Calculated properties

With RPBE//rev-vdW-DF2, we obtain for SiH2I2/CH2CHCH2-covered δ-Ni2Si(100) (b < a < c, Ni-terminated, 2.9 CH2CHCH2/nm²) (periodic surface cell of 1.05 square nanometres) (remark: the same calculation in rev-vdW-DF2 missed its lab check on clean surfaces; the layer rearranges into a higher form than its reference, and a lower one may exist; it may split as it lands) an adsorption energy (negative values indicate binding) of -0.05 eV.

With r2SCAN on HSE06 geometries, we obtain for an In-on-P antisite defect (In_P) in zinc-blende InP (F-43m) (charge 0, spin 1, about C3v symmetry, nucleus: In with 4 P at 2.54 to 2.56 Å, 6.56 Å from the atom with the most spin, mean of 3 alike) an integrated spin magnetization in the atom's Voronoi volume of 0.007 electrons.

With r2SCAN+rVV10 on rev-vdW-DF2 geometries, we obtain for an ordered monolayer of the alcohol C12H26O (R-OH → RO* + H*, R = dodecyl, H* on a surface anion) on bare TiO2(110) in the rutile structure (coverage 3.49 molecules nm⁻², 2 per surface cell) (remark: this kind of calculation missed its lab check; sensitive to the slab's thickness; such changes were mostly too negative; protons moved, so the layer isn't quite the equation's product) a coating-induced vacuum level shift without band bending of -1.68 eV.

With RPBE ΔSCF on r2SCAN+rVV10 geometries, we obtain for a C atom (bonded to 3 H and N; one of 2 alike) of intact adsorbed AlH3(NEtMe2) on bare Cu(111) slab (coverage 1.14 × 10¹⁴ cm⁻²) (remark: its lab check passed, but had no case like this; at best metastable, as a reacted form is lower; the hole is probably overscreened in this small cell; a charge-transfer final state, so the main line may lie higher) a C 1s BE (vs. E_F, one-point calibration to experiment) of 287.04 eV.

With DFT-PBEsol, we obtain for antipolar orthorhombic (Pbca) Hf0.5Zr0.5O2 with Ce on 12.5% of the cation sites (clamped to the polar phase's (111) plane at 0% biaxial strain, in its own lowest orientation, one quasi-random Hf14Zr14Ce4O64 cell) (remark: not checked against measurements) a shortest pseudocubic lattice parameter of 5.079 angstrom, a b_pc (a_pc ≤ b_pc ≤ c_pc) of 5.118 angstrom and a longest edge of the pseudocubic cell of 5.267 angstrom.

With DFT-PBEsol, we obtain for S_Cu substitution at the metastable configuration of the coincidence-site-lattice interface between Al-terminated θ-CuAl2(001) and N-terminated WC-type TaN(0001) (one impurity atom per 1.08 nm², near-coincidence match of 3:15 surface cells, in-plane rotation 15°, misfit accommodated by straining TaN 0.1% and -3.7%) (remark: not checked against measurements; an idealized interface, with no sites tried inside the TaN; the clean interface may be only metastable; a lower structure may exist; the solute relaxes over 1 Å off that site) a segregation energy from its most stable form, off the lattice sites beside an empty Cu site, in bulk CuAl2 (negative if bound) (most stable site) of -1.86 eV.

Calculations on the band of the Al-C stretch of CH3 bonded to Al (one mode per cell) at the reacting site after the step SiMe3* → SiMe2* + Me* (earlier: SiMe3(NMe2) dissociates at its bond to NMe2) on bare aluminum (111) substrate (slab model with a cell area of 1.1 nm²) with DFT-PBEsol (remark: the product may have lower forms) yield a mean bond distance of the stretching bonds of 1.987 angstrom.

With HSE06 ΔSCF on r2SCAN+rVV10 geometries, we obtain for an F atom (in F4S, which has no bond to the surface; bonded to S; one of 2 alike) of reacted SF6 (split into F4S (with no bond to the surface) and 2 × F (on Si)) on Si(100)-(2×1) with one NH2 and one H coadsorbed on each dimer in a non-alternating arrangement along the row (coverage 0.85 × 10¹⁴ cm⁻²) (remark: its lab check passed, but had no case like this; other products may be lower; less sure, as electrons probably drifted into a level that the hole pulls down) a F 1s BE (vs. E_vac of the adsorbate-free surface, one-point calibration to experiment) of 692.47 eV.

With DFT-HSE06, we obtain for a N substitutional on As (N_As) in Al8SbAs7 (F-43m) (ordered alloy, 24g site, 4 Al nearest neighbours at a mean 2.47 Å, elemental reservoirs) (remark: not checked against measurements) a formation energy for E_F in the middle of the band gap of 0.63 eV, a ground-state defect charge for E_F − E_V = E_g/2 of 0.00 e and a charge-state 0 formation energy (E_F at the VB maximum) of 0.63 eV.

Calculations on the Ti-Si pair (Ti_Hf–Si_Hf) in m-HfO2 (charge -1, spin 1/2, about C1 symmetry, nucleus: Hf with 7 O at 2.05 to 2.25 Å, 3.33 Å from the atom with the most spin) with r2SCAN on HSE06 geometries yield an integrated spin magnetization in the atom's Voronoi volume of 0.004 electrons.

Calculations on an Al atom (bonded to 3 O at 1.75 to 1.79 Å and 1 N at 1.76 Å; 2.4 Å into the amorphous Al2O3 from the electrode's outer plane) in a stack of TaN(001)/a-Al2O3/TaN(001) stack with LAK ΔSCF on r2SCAN geometries (remark: atoms' shifts narrowly missed their lab check; one small model of the interface; the stack has a lower, rebuilt form; the oxide's binding energies are probably too high) yield a Fermi-level-referenced Al 2p binding energy (calibrated with one measured line) of 75.05 eV.

With DD-PBE0 on HSE06 geometries, we obtain for Ga on Si's site next to interstitial C in 4H-SiC (P63mc) (4H polytype, charge 0, spin 1/2, on the quasi-cubic site of Si, about Cs symmetry, nucleus: C with 1 C at 1.28 Å, 2 Si at 1.80 to 1.97 Å and 1 Ga at 2.20 Å, part of the defect and with the most spin, mean of 2 alike) a ¹³C Fermi contact term a of 85.7 MHz, an axial component b of the carbon-13 hyperfine tensor (A∥ = a + 2b) of 27.9 MHz and an integrated spin magnetization in the atom's Voronoi volume of 0.283 electrons.

Calculations on the Ge-Fe pair (Ge_Ga–Fe_Ga) in wurtzite GaN (charge 0, spin 2, about C1 symmetry, nucleus: Ga with 4 N at 1.92 to 1.96 Å, 3.15 Å from the atom with the most spin, the lower in isotropic coupling's size of 2 such) with r2SCAN on HSE06 geometries (remark: the isotropic part lacks core polarization; in a test radical the isotropic part was over 25% off the all-electron value) yield an A_iso(⁶⁹Ga) of 11.7 MHz and a b(⁶⁹Ga) (axial hf term, A∥ = a + 2b) of 0.77 MHz.

With PBEsol on r2SCAN geometries, we obtain for vacancy-mediated Sb diffusion in Nb2N (P-31m) (Nb-site species + V_Nb pair, chemical-potential range cut off by elemental precipitation or spontaneous vacancies, stability against other compounds not imposed) (remark: the same calculation in r2SCAN missed its lab check; diffusion in real samples may be far faster) a Nb-rich activation energy for diffusion via equilibrium vacancies of 5.83 eV and a N-rich activation energy for diffusion via equilibrium vacancies of 4.23 eV.

With PBEsol on r2SCAN geometries, we obtain for substitutional K on the Zr site in amorphous Zr41Si11N48 (unweighted average over sites) (remark: not checked against measurements; a learned potential made the glass) a substitution energy relative to bulk K and bulk Zr of 4.21 eV.

Calculations on 3C-SiC (F-43m) with Be on 3.12% of the Si sites (1.5×10²¹ cm⁻³) (periodic array of neutral dopants, at the undoped r2SCAN lattice, site symmetry 3m, no spin-orbit coupling) with LAK on r2SCAN geometries (remark: not checked against measurements; another form is close in energy, and other methods may prefer it) yield a Be character of the CBM of 0.7 % and a minority-minus-majority spin splitting of the conduction band minimum (CBM) of 0.004 eV.

Calculations on an O atom (bonded to 1 In and 2 Ga; 3.60 Å from the defect) at interstitial H (charge -1; as H on metal; nearest metals Ga at 1.6 Å, In at 2.5 Å, Ga at 2.7 Å, Ga at 2.8 Å and In at 3.5 Å) in a-In-Ga-O (cation ratio In:Ga = 1:2) with LAK on r2SCAN geometries (remark: such values missed their lab check; a learned potential made the glass; usually not the lowest form at this charge; includes a lasting rearrangement of the glass) yield an electric quadrupole coupling constant C_Q of the O-17 nucleus of 4.43 MHz.

Calculations on the recoil ejection of ZnCl from the surface of (10-10) surface of wurtzite ZnO, originally clean, then Cl-substituted (O replaced by 2 Cl, 0.7 per nm²) (E_kick = 7.225 eV away from the surface along its normal, on ZnCl as a whole incl. bridging ligands, single run, 2 Zn-O, 1 Zn-Cl and 1 Cl-Zn anchoring bonds, Zn 1.71 Å below the topmost atom, 1.34 nm² cell, 0 K) with r2SCAN molecular dynamics (remark: may be off, as the trajectory didn't conserve energy well) yield a potential energy gain after 202.6 fs of 5.57 eV and a potential energy gain after 271.6 fs of 4.72 eV.

Calculations on gaseous GaEt2 (name: diethylgallium) with binary-encounter-Bethe (BEB) theory on G0W0 levels//ωB97X-D3(BJ) (remark: this method missed its lab check) yield a peak electron-impact TICS of 16.1 Å².

Calculations on an O atom (bonded to 1 Ga and 3 Zn; 2.62 Å from the defect) at an O vacancy holding one H (charge -1; as H on metal; the missing O was bonded to 1 Ga and 2 Zn; nearest metals Zn at 1.5 Å, Ga at 1.6 Å, Zn at 1.9 Å, Ga at 3.2 Å and Zn at 3.2 Å) in a-Ga-Zn-O (cation ratio Ga:Zn = 1:2) with LAK on r2SCAN geometries (remark: such values missed their lab check; a learned potential made the glass; metals trap two of the electrons, and in HSE06 such forms are almost never as stable as charge +1) yield an electric quadrupole coupling constant C_Q of the O-17 nucleus of -2.15 MHz.

Calculations on an O atom (bonded to 1 In and 2 Zn; 3.21 Å from the defect) at interstitial H (charge +1; as a hydroxyl; nearest metals Ga at 2.5 Å, Zn at 2.6 Å, Ga at 2.7 Å, In at 2.7 Å and In at 2.8 Å) in amorphous indium gallium zinc oxide with an atomic ratio of In:Ga:Zn = 1:1:2 with HSE06 on r2SCAN geometries (remark: such values missed their lab check; a learned potential made the glass; includes a lasting rearrangement of the glass) yield an electric quadrupole coupling constant C_Q of the O-17 nucleus of 1.16 MHz.

Calculations on the reaction Si-CH3 + H2S → Si-SH + CH4 of one molecule with one Si-CH3 bond in Si30C10O55H30 model of organosilicate glass (SiCOH) with a methyl-to-silicon ratio of 1:3 (attack on Si bonded to 3 O and 1 C, cleaving one 1.84 Å bond to C that carries 3 H and 1 Si, at 110°, 111° and 112° to that bond, site chosen for low product energy) with r2SCAN+rVV10 (remark: the glass is a bond-switching model) yield a ZPE correction to the energy of the unreacted molecule next to the bond (relative to the free gas and bare glass) of 0.04 eV, a ZPE of the transition state minus that of the free gas and the empty glass of 0.02 eV and a reaction zero-point correction ΔZPE (vs. free gas and empty glass, by-product outgassed) of 0.07 eV.

Calculations on an F atom (in F5W; bonded to W; accepting an H bond from O; one of 4 alike) of the adsorbed product of the step O-H* + WF6 → O-WF5* + HF on Ge(100)-(2×1), with one OH and one H on each dimer, and every OH on the same side of the row (coverage 0.78 per nm²) with HSE06 ΔSCF on r2SCAN+rVV10 geometries (remark: its lab check passed, but had no case like this; the product may have lower forms; less sure, as electrons probably drifted into a level that the hole pulls down) yield a F 1s BE (vs. E_vac of the adsorbate-free surface, one-point calibration to experiment) of 690.35 eV.

With r2SCAN with semicore states, we obtain for an O atom (bonded to 2 In and 2 Zn at 1.97 to 2.48 Å) in amorphous indium gallium zinc oxide with an atomic ratio of In:Ga:Zn = 1:1:4 (defect-free quenched configuration #6) (remark: such values missed their lab check; a learned potential made the glass) an electric quadrupole coupling constant C_Q of the O-17 nucleus of 1.78 MHz.